First-principles data

Q: What does PBE0 give for As2B3Sb (space group I-4m2)?
A: The computed smallest direct gap is 2.300 eV.